Simulation summary

Compound & Space group & Method & Remark & Result \\
\hline
CsBa20O20 & Cmmm & r2SCAN+rVV10 & - & elongation of the equilibrium shape 1.1; flatness of the equilibrium shape 3.69; share of the equilibrium shape on its main form of face 65 %; mean surface energy of the equilibrium shape 0.24 J/m²; formation energy of a 5 nm particle -2.661 eV per atom; sphericity of the equilibrium shape 0.66 \\
Sc$_5$Hf$_3$N$_8$ & R$\bar{3}$m & r²SCAN & - & elongation of the equilibrium shape 1; flatness of the equilibrium shape 1; share of the equilibrium shape on its main form of face 100 %; mean surface energy of the equilibrium shape 1.56 J/m²; formation energy of a 5 nm particle -1.987 eV per atom; sphericity of the equilibrium shape 0.81 \\
ThSb3N & P21/m & r2SCAN+rVV10 & - & elongation of the equilibrium shape 1.04; flatness of the equilibrium shape 1.47; share of the equilibrium shape on its main form of face 33 %; mean surface energy of the equilibrium shape 0.63 J/m²; formation energy of a 5 nm particle -0.727 eV per atom; sphericity of the equilibrium shape 0.87 \\
CdNi$_4$O$_5$ & P4/nmm & r2SCAN+U & - & elongation of the equilibrium shape 1 \\
ordered Na$_{0.5}$Li$_{0.5}$Ga$_2$ & Immm & r2SCAN+rVV10 & - & elongation of the equilibrium shape 1.04; flatness of the equilibrium shape 1.25; share of the equilibrium shape on its main form of face 23 %; mean surface energy of the equilibrium shape 0.73 J/m²; formation energy of a 5 nm particle -0.097 eV per atom; sphericity of the equilibrium shape 0.95 \\
NaLi2Sr8Cu2Si4Cl5 & P2/m & r2SCAN+rVV10 & - & elongation of the equilibrium shape 1.01; flatness of the equilibrium shape 1.85; share of the equilibrium shape on its main form of face 40 %; mean surface energy of the equilibrium shape 0.60 J/m²; formation energy of a 5 nm particle -1.133 eV per atom; sphericity of the equilibrium shape 0.86 \\
LiPt$_3$ & Cmmm & r²SCAN & - & elongation of the equilibrium shape 1; flatness of the equilibrium shape 1.01; mean surface energy of the equilibrium shape 1.74 J/m²; formation energy of a 5 nm particle -0.270 eV per atom; sphericity of the equilibrium shape 0.93 \\
Rb$_3$Pd$_9$Ge$_4$Si$_2$ & Imma & r²SCAN & - & elongation of the equilibrium shape 1.07; flatness of the equilibrium shape 1.06; share of the equilibrium shape on its main form of face 36 %; mean surface energy of the equilibrium shape 0.81 J/m²; sphericity of the equilibrium shape 0.94 \\
Rb$_2$Lu$_2$Ti$_3$O$_{10}$ & Pbca & r²SCAN & - & elongation of the equilibrium shape 1.11; flatness of the equilibrium shape 8.24; share of the equilibrium shape on its main form of face 81 %; mean surface energy of the equilibrium shape 0.29 J/m² \\
orthorhombic LaGaO3 & Pnma & r²SCAN & - & elongation of the equilibrium shape 1.03; flatness of the equilibrium shape 1.07; share of the equilibrium shape on its main form of face 49 %; mean surface energy of the equilibrium shape 1.30 J/m²; formation energy of a 5 nm particle -2.844 eV per atom; sphericity of the equilibrium shape 0.95 \\
EuInCl$_3$ & Cmcm & r2SCAN+rVV10 & - & elongation of the equilibrium shape 1.3; flatness of the equilibrium shape 1.54; share of the equilibrium shape on its main form of face 25 %; mean surface energy of the equilibrium shape 0.28 J/m²; formation energy of a 5 nm particle -1.975 eV per atom; sphericity of the equilibrium shape 0.89 \\
Rh & - & r²SCAN & - & elongation of the equilibrium shape 1; flatness of the equilibrium shape 1; share of the equilibrium shape on its main form of face 57 %; mean surface energy of the equilibrium shape 2.43 J/m²; formation energy of a 5 nm particle 0.265 eV per atom; sphericity of the equilibrium shape 0.95 \\
Ca$_3$C$_{18}$F$_2$ & P3m1 & r2SCAN+rVV10 & - & elongation of the equilibrium shape 1; share of the equilibrium shape on its main form of face 63 %; mean surface energy of the equilibrium shape 1.11 J/m² \\
MgIn4Te4 & P-3m1 & r2SCAN+rVV10 & - & elongation of the equilibrium shape 1; flatness of the equilibrium shape 1.19; share of the equilibrium shape on its main form of face 38 %; mean surface energy of the equilibrium shape 0.41 J/m²; formation energy of a 5 nm particle -0.383 eV per atom; sphericity of the equilibrium shape 0.91 \\
Ti$_5$O$_2$ & C2/c & r²SCAN & - & elongation of the equilibrium shape 1.07; flatness of the equilibrium shape 1.04; share of the equilibrium shape on its main form of face 27 %; mean surface energy of the equilibrium shape 2.06 J/m²; formation energy of a 5 nm particle -1.497 eV per atom; sphericity of the equilibrium shape 0.93 \\
AgCo$_2$Se$_4$ & Fd$\bar{3}$m & r2SCAN+rVV10 & with most of the surface rearranged & elongation of the equilibrium shape 1; flatness of the equilibrium shape 1; mean surface energy of the equilibrium shape 0.89 J/m²; formation energy of a 5 nm particle -0.162 eV per atom; sphericity of the equilibrium shape 0.97 \\